Ta<sub>3</sub>IrRu<sub>3</sub>Al in I4mm, No. 107 by r²SCAN (remark: doubtful: the cell and its end members may not have kept one structure) -> ΔE<sub>mix</sub> vs. P4/mmm Ta<sub>3</sub>Ru<sub>4</sub>Al and P4/mmm Ta<sub>3</sub>Ir<sub>4</sub>Al 30.67 meV atom⁻¹